Computed values

[r2SCAN] C in Fd-3m, ordered Sn-for-C substitution (1 per 16 C sites), F-43m C15Sn cell, zero net charge, [111] tensile loading, transverse and shear stresses relaxed (remark: not checked against measurements; the pure host may fail in another way; earlier instabilities weren't tested): change in the ideal tensile strength from the pure host's = -81.0 %